Simulation summary

formula, case, theory, remark, result
bare monoclinic HfO2(001), "O atom (in C5HF6O2; bonded to C, and to Hf of the surface) of reacted hexafluoroacetylacetone (enol) (split into C5HF6O2 (on Hf and O) and H (on O)), coverage 0.95 per nm²", r²SCAN ΔSCF on r²SCAN+rVV10 geometries, "not checked against measurements; the surface is metastable, as it has a lower form; other products may be lower", core-level O 1s binding-energy shift relative to O bonded to C in gaseous Hhfac -1.91 eV; initial-state part of the O 1s shift (relative to O bonded to C in gaseous Hhfac) -0.67 eV; screening (final-state) part of the O 1s binding-energy shift vs. O bonded to C in gas-phase hexafluoroacetylacetone -1.24 eV
Si-Ge bond breaking by F⁻(aq) in SiGe modeled as a Si(GeH₃)(OH)₂-GeH₃ cluster, "with 4 extra explicit water molecules and 1 M etchant, via an associative route", ωB97M-V/SMD//B3LYP-D4, this method missed its lab check; ωB97M-V's barriers for Ge and SiGe are far above those from measured etch rates, "gas-phase electronic contribution to ΔG‡ at 25 °C -118.8 kJ/mol; solvation part of ΔG_act (continuum model, T = 25 °C) 80.2 kJ/mol; ΔZPE term of the free-energy barrier ΔG‡ at 25 °C 10.5 kJ/mol; thermal enthalpy contribution to the Gibbs free energy of activation at 25 °C -2.3 kJ/mol; contribution of the entropy of activation to ΔG‡ at 25 °C (−TΔS‡) 60.3 kJ/mol"
bixbyite indium(III) oxide, "Mg_In-Mg_In complex, charge -1, spin 1/2, on the In site with 6 O at a mean 2.18 Å and the In site with 6 O at a mean 2.19 Å, about C1 symmetry, nucleus: In with 6 O at 2.14 to 2.24 Å, 4.69 Å from the atom with the most spin", r²SCAN on HSE06 geometries, this charge is never the stable one, NQCC of ¹¹⁵In -80.6 MHz; ∫(ρ↑ − ρ↓) dV over the atom's Voronoi cell 0.002 electrons
a-InGaZnO (In:Ga:Zn = 1:3:6), "In atom (with a share of the trapped electrons; neighbours O at 2.14, 2.16 and 2.26 Å; nearest metal Zn at 2.56 Å; 3.63 Å from the defect) at interstitial H (charge -1; as a hydroxyl; nearest metals Zn at 2.3 Å, Zn at 2.4 Å, Ga at 2.6 Å, Zn at 2.6 Å and In at 3.0 Å)", r²SCAN ΔSCF, "not checked against measurements; a learned potential made the glass; metals trap two of the electrons, and in HSE06 such forms are almost never as stable as charge +1; includes a lasting rearrangement of the glass; without the cell's charged background, about 0.2 eV higher per unit of positive charge", In 3d core-level binding energy shift relative to the In average in the defect-free film -0.11 eV